Computed values

Calculations on the (0001) surface of ScInO3 (space group R-3) (9.6 Å film) with SevenNet-l3i5 (machine-learned potential) yield a surface energy of 1.00 J/m2.
With DFT (LDA), we obtain for the (110) surface plane of face-centered cubic Ac (thickness t = 7.8 Å) (remark: doubtful: it includes the strain energy of another functional's geometry) a surface energy of 0.82 J/m2.
With DFT (PBEsol), we obtain for the (010) surface plane of WTaGeSi$_{3}$ (space group Amm2) (thickness t = 4.6 Å) a surface energy of 2.20 J/m2.
Calculations on the (100) surface plane of Ni$_{3}$Sb (space group Pmmn) (thickness t = 6.4 Å) with PET-OMat-S (machine-learned potential) yield a surface energy of 1.18 J/m2.
Calculations on the (11-20) surface plane of ordered Mg$_{0.5}$Zn$_{0.5}$Se (space group P3m1) (thickness t = 4.1 Å) with DFT (LDA) (remark: doubtful: it includes the strain energy of another functional's geometry) yield a surface energy of 0.50 J/m2.
With PET-OMAD-S (machine-learned potential), we obtain for the (11-20) surface of HfTaN2 (space group P-6m2) (7.5 Å film) a surface energy of 2.52 J/m2.
Calculations on the (100) surface of Li3PS4 (space group I-42m) (11.1 Å film) with PW91 (remark: doubtful: it includes the strain energy of another functional's geometry) yield a surface energy of 0.52 J/m2.
Calculations on the (11-20) surface plane of AlGa$_{2}$N$_{3}$ (space group P3m1) (thickness t = 7.9 Å) with DFT (PBEsol) yield a surface energy of 2.11 J/m2.
With PET-OMAD-S (machine-learned potential), we obtain for the (100) surface of ZrO2 (space group P42/nmc) (7.2 Å film) a surface energy of 1.12 J/m2. In experiments on ZrO2 (tetragonal, P42/nmc), the mean surface energy is 0.9 J/m² (powder, nanostructure, surface enthalpy, nanocrystalline, area from XRD crystallite size, oxide melt solution calorimetry).
With DFT (r2SCAN), we obtain for the (110) surface plane of FeTi (space group Pm-3m) (thickness t = 12.4 Å) (remark: doubtful) a surface energy of 2.98 J/m2.
With DFT (PBE), we obtain for the (110) surface plane of bcc In (thickness t = 8.1 Å) a surface energy of 0.29 J/m2. In experiments on In (I4/mmm), the mean surface energy is 0.63 J/m² (generally measured just below melting point).
Calculations on the (11-20) surface plane of B$_{2}$NP (space group P3m1) (thickness t = 8.6 Å) with revPBE (remark: doubtful: it includes the strain energy of another functional's geometry) yield a surface energy of -0.25 J/m2.
With PET-OMAD-S (machine-learned potential), we obtain for the (010) surface plane of ordered NbAs$_{0.5}$P$_{0.5}$ (space group Pc) (thickness t = 4.8 Å) a surface energy of 1.90 J/m2.
Calculations on the (11-20) surface of MgHg2S3 (space group P3m1) (6.2 Å film) with PBEsol+D3(BJ) (remark: doubtful: it includes the strain energy of another functional's geometry) yield a surface energy of 0.67 J/m2.
Calculations on the (001) surface plane of Al$_{4}$Ni$_{3}$ (space group C2/m) (thickness t = 9.1 Å) with vdW-DF-cx (remark: doubtful: it includes the strain energy of another functional's geometry) yield a surface energy of 1.84 J/m2.
Calculations on the (111) surface plane of L12 Ag$_{3}$Mg (thickness t = 9.4 Å) with WC (remark: doubtful: it includes the strain energy of another functional's geometry) yield a surface energy of 0.99 J/m2.
With PET-OMAD-S (machine-learned potential), we obtain for the (001) surface of Ti4NbN5 (space group Immm) (7.5 Å film) a surface energy of 2.95 J/m2.
Calculations on the (001) surface plane of beta-FeP$_{4}$ (thickness t = 8.2 Å) with DFT (PBEsol) (remark: doubtful) yield a surface energy of 1.11 J/m2.
Calculations on the (001) surface plane of Na (space group Pm-3n) (thickness t = 10.8 Å) with PET-OMAD-S (machine-learned potential) yield a surface energy of 0.23 J/m2. As measured, Na (Im-3m) has a mean surface energy of 0.28 J/m².
With SevenNet-l3i5 (machine-learned potential), we obtain for the (010) surface plane of MnCrAs$_{2}$ (space group Pmc2$_{1}$) (thickness t = 12.2 Å) a surface energy of 1.63 J/m2.
Calculations on the (100) surface plane of GaIn$_{2}$PAs$_{2}$ (space group Imm2) (thickness t = 6.3 Å) with PW91 (remark: doubtful: it includes the strain energy of another functional's geometry) yield a surface energy of 0.55 J/m2.
With PET-MAD-S 1.6 (machine-learned potential), we obtain for the (001) surface of CaZnF4 (space group I41/a) (5.5 Å film) a surface energy of 0.61 J/m2.
Calculations on the (001) surface plane of rock salt PbSe (thickness t = 9.2 Å) with DFT (PBEsol) yield a surface energy of 0.29 J/m2.
With revPBE, we obtain for the (11-20) surface of alpha-LiAlO2 (space group R-3m) (5.7 Å film) (remark: doubtful: it includes the strain energy of another functional's geometry) a surface energy of 1.99 J/m2.